O vacancy with added 2 H near the interface of SiO2 on relaxed Si0.25Ge0.75(001), 0.0 Å into the amorphous SiO2 from interface 1 | TASK (remark: one site in one model; shallow levels aren't counted) | sole stable charge state within the Si0.25Ge0.75 band gap 0.00 e